Hf3Zr4TaC4N4 (P63/mmc) by DFT (r2SCAN) => formation energy from the elements -1.5 eV/atom
rhombohedral CsHf12In3Bi3 (R-3m, #166) by r2SCAN+rVV10 => ρ_calc 11.43 g/cc, energy above the convex hull of competing phases 8 meV/atom, atomisation energy per atom 5.33 eV/atom, N(EF) 0.57 per eV per atom
CaCu2O4 (I41/a) by r2SCAN+U => ρ_calc 5.02 g/cc, energy above the convex hull of competing phases -44 meV/atom
orthorhombic Ti3Mo3Re (Pnma, #62) by DFT (r2SCAN) => formation energy from the elements -0.2 eV/atom